Crystal, System, Method, Remark, Result
3-cation-layer free-standing (11-20) slab of hexagonal wurtzite ZnO (P63mc), pristine surface, PBEsol on r2SCAN+rVV10 geometries, not checked against measurements, surface energy per unit area (mean of both faces) 1.09 J m⁻²; energy above the bulk wurtzite phase (P63mc) 659.8 meV per cation; magnitude of the vacuum potential step across the slab 0.00 eV
"aqueous conversion of [BiF(OH)(H2O)3]⁺ (distorted square pyramidal, singlet) to [BiF(OH)(H2O)2]⁺ (seesaw, singlet)", stoichiometry completed with H₂O(l), LC-ωPBE-D3(BJ)/SMD//B3LYP-D4 with no outer waters, not checked against measurements, ΔG⦵ at 25 °C -0.1 kJ/mol
α-Al2O3, "interstitial nitrogen atom, spin-1 center in the +1 charge state, symmetry close to C1", hybrid DFT (HSE06), "a lower, rearranged state exists; the ground state is unsure", net unpaired spin on all aluminum atoms combined 0.06 electrons; net unpaired spin on all nitrogen atoms combined 1.14 electrons; net unpaired spin on all oxygen atoms combined 0.80 electrons
hydroxylated monoclinic HfO2 (-111) facet with 2.3 terminal OH and 2.3 μ-OH groups per nm², "Hf atom (in C6H16HfN2; bonded to 2 N, and to 3 O of the surface) of the adsorbed product of the step O-H* + O-Hf(NEtMe)3* → (O)2Hf(NEtMe)2* + HNEtMe (earlier: Hf(NEtMe)4 binds at O-H and loses NEtMe as HNEtMe), adsorbed at an areal density of 0.76/nm²", r2SCAN on r2SCAN+rVV10 geometries, the product may have lower forms, "ground-state QTAIM charge of Hf 2.44 e; final-state partial charge on Hf from Bader analysis, including the charge of the core hole 2.52 e; Bader electrons gained by the adsorbate upon core-hole creation (overestimates the charge transfer) 0.49"
"F–Ta pair (neutral atoms, isolated)", "lowest state identified, atoms colliding head-on, vs. initial relative kinetic energy", scalar-relativistic MP2, "not checked against measurements; lacks spin-orbit coupling, which matters here", closest-approach distance at 1 eV 1.371 Å; closest-approach distance at 3 eV 1.334 Å; closest-approach distance at 10 eV 1.242 Å; closest-approach distance at 30 eV 1.096 Å; closest-approach distance at 100 eV 0.885 Å
Cd-substituted wurtzite ZnO (41.7% cation-site substitution), "no applied stress, one quasirandom Zn28Cd20O48 supercell, single-domain homogeneous reversal by way of the h-BN-type structure", r2SCAN+rVV10, this method missed its lab check; real films switch at far lower fields, "intrinsic E_c from the steepest slope of the path (forward) 12.3 MV/cm; backward-switching intrinsic E_c, from the steepest gradient of the energy–polarization path 12.4 MV/cm"
polar o-Hf0.5Zr0.5O2 co-doped on the cation sublattice with Al (3.12%) and Ta (3.12%), "mechanically free, single SQS configuration Hf15Zr15AlTaO64, uniform polarization flip, spacer layers turn polar and polar layers turn into spacers", HSE06 on r2SCAN+rVV10 geometries, "not checked against measurements; may be too low, as this method's own top may lie elsewhere; another path to the same state is lower", polarization switching barrier 27.1 meV per formula unit
gaseous WO2F2, name: difluorodioxotungsten, ωB97M-V//ωB97X-D3(BJ), -, E(cation//cation) − E(cation//neutral) -0.30 eV; energy change on structural relaxation of the anion after vertical electron attachment -1.15 eV